Nb2Mo (I4/mmm), (001) surface, 14.6 Å film
functional: r²SCAN
density of states within about 0.2 eV of the Fermi level: 0.915 states/eV per atom